anosovite-type Ta$_3$N$_5$, $\mathrm{Cu_{Ta}}$ defect, occupying 8f with 6 N neighbours averaging 2.09 Å, Cu at 0 eV and Ta at -1.68 eV relative to the elemental phases
functional: r2SCAN with HSE06 band edges
remark: not checked against measurements
formation energy with Fermi level at valence band top (charge +2): 3.74 eV
formation energy with Fermi level at valence band top (charge +1): 4.90 eV
formation energy with Fermi level at valence band top (charge 0): 6.24 eV
formation energy with Fermi level at valence band top (charge -1): 7.52 eV
formation energy with Fermi level at valence band top (charge -2): 8.50 eV
formation energy with Fermi level at valence band top (charge -3): 9.77 eV

wurtzite CdSe in P63mc, Ru on Cd's site, in the growth that favours it most, with chemical potentials relative to the elements of 0 eV for Ru and -0.63 eV for Cd
functional: r2SCAN+rVV10 with HSE06 band edges
remark: not checked against measurements
formation energy with Fermi level at valence band top (charge +2): 1.17 eV
formation energy with Fermi level at valence band top (charge +1): 1.71 eV
formation energy with Fermi level at valence band top (charge 0): 2.60 eV
formation energy with Fermi level at valence band top (charge -1): 4.38 eV
formation energy with Fermi level in mid gap: 2.50 eV

Cu2O in Pn-3m, Ta on Cu's site, in the growth that favours it most, with chemical potentials relative to the elements of -6.89 eV for Ta and 0 eV for Cu
functional: r2SCAN with HSE06 band edges
remark: an unsure finite-size correction; not checked against measurements
formation energy with Fermi level at valence band top (charge +3): 5.58 eV

CuAu-ordered Ga$_{0.5}$Al$_{0.5}$As in P-4m2, $\mathrm{Y_{Ga}}$ defect, atomically ordered alloy, growth limit most favourable to defect formation, yttrium and gallium chemical potentials of -3.64 and -0.9 eV, respectively, measured from the elements
functional: r2SCAN with HSE06 band edges
remark: not checked against measurements
formation energy with Fermi level at valence band top (charge 0): 2.13 eV
formation energy with Fermi level in mid gap: 2.13 eV

3C-SiC in F-43m, interstitial Al, in the growth that favours it most, with chemical potentials relative to the elements of 0 eV for Al
functional: r2SCAN with HSE06 band edges
remark: a lower state may be missing; an unsure finite-size correction; not checked against measurements
formation energy with Fermi level at valence band top (charge +3): 1.04 eV
formation energy with Fermi level in mid gap: 4.38 eV

diamond cubic Si in Fd-3m, Ir on Si's site, with the pure elements as reservoirs
functional: HSE06
remark: not converged with the cell's size; a hybrid suits this metal reservoir poorly; not checked against measurements
formation energy with Fermi level at valence band top (charge -1): 1.58 eV

rhombohedral YOF, $\mathrm{P_{O}}$ defect, dopant-favourable growth limit, (Δμ_P, Δμ_O) = (-0.05, -4.14) eV with respect to the elements
functional: r2SCAN with HSE06 band edges
remark: an unsure finite-size correction; not checked against measurements
formation energy with Fermi level at valence band top (charge +5): -9.73 eV
formation energy with Fermi level at valence band top (charge +4): -6.59 eV
formation energy with Fermi level at valence band top (charge +3): -4.43 eV

monoclinic HfO$_2$ in P2$_1$/c, $\mathrm{Ta_{i}}$ defect, chemical potentials referenced to the elemental phases
functional: HSE06
remark: a lower state may be missing; a hybrid suits this metal reservoir poorly; not checked against measurements
formation energy with Fermi level at valence band top (charge 0): 6.82 eV
formation energy with Fermi level at valence band top (charge -1): 11.83 eV

rhombohedral GeTe, $\mathrm{In_{Ge}}$ defect, dopant-favourable growth limit, (Δμ_In, Δμ_Ge) = (-1.07, 0) eV with respect to the elements
functional: r2SCAN+rVV10 with HSE06 band edges
remark: not checked against measurements
formation energy with Fermi level at valence band top (charge 0): 0.88 eV
formation energy with Fermi level at valence band top (charge -1): 0.97 eV
formation energy with Fermi level in mid gap: 0.61 eV

B-Nb$_2$O$_5$, $\mathrm{Al_{i}}$ defect, under the most favourable growth conditions for the dopant, Δμ_Al = -3.64 eV relative to the elemental phase
functional: r2SCAN with HSE06 band edges
remark: a lower state may be missing; not checked against measurements
formation energy with Fermi level at valence band top (charge +3): -9.35 eV
formation energy with Fermi level in mid gap: -3.26 eV

rhombohedral InSe, $\mathrm{Mo_{i}}$ defect, under the most favourable growth conditions for the dopant, Δμ_Mo = 0 eV relative to the elemental phase
functional: r2SCAN+rVV10 with HSE06 band edges
remark: a lower state may be missing; an unsure finite-size correction; not checked against measurements
formation energy with Fermi level at valence band top (charge +3): 1.64 eV

monoclinic Al$_3$YN$_4$ in Cm, $\mathrm{B_{Al}}$ defect, ordered alloy, substitution at a 2a site surrounded by 4 nitrogen atoms on average 1.92 Å away, grown to best favour this substitution, with boron and aluminum chemical potentials of -0.43 and -0.94 eV referenced to the pure elements
functional: r2SCAN with HSE06 band edges + a polaron self-interaction correction
remark: the host itself is unstable; the chemical potentials are unsure; not checked against measurements
formation energy with Fermi level at valence band top (charge +1): 0.62 eV

2H-WS$_2$, $\mathrm{Sn_{W}}$ defect, chemical potentials referenced to the elemental phases
functional: HSE06
remark: a lower state may be missing; a hybrid suits this metal reservoir poorly; not checked against measurements
formation energy with Fermi level at valence band top (charge 0): 5.61 eV

zinc-blende Ge$_{0.5}$Si$_{0.5}$ in F-43m, $\mathrm{Au_{i}}$ defect, under the most favourable growth conditions for the dopant, Δμ_Au = -0.02 eV relative to the elemental phase
functional: r2SCAN with HSE06 band edges
remark: a lower state may be missing; the defect may not keep this charge in a larger cell; not checked against measurements
formation energy with Fermi level at valence band top (charge -1): 4.19 eV

molybdenite (MoS$_2$) in P6$_3$/mmc, $\mathrm{Mn_{Mo}}$ defect, dopant-favourable growth limit, (Δμ_Mn, Δμ_Mo) = (-2.13, -2.57) eV with respect to the elements
functional: r2SCAN+rVV10 with HSE06 band edges
remark: a lower state may be missing; not checked against measurements
formation energy with Fermi level at valence band top (charge +1): 1.44 eV

alpha-SnO in P4/nmm, Ta on Sn's site, in the growth that favours it most, with chemical potentials relative to the elements of -3.77 eV for Ta and 0 eV for Sn
functional: r2SCAN+rVV10 with HSE06 band edges
remark: an unsure finite-size correction; the defect may not keep this charge in a larger cell; not checked against measurements
formation energy with Fermi level at valence band top (charge +3): 4.21 eV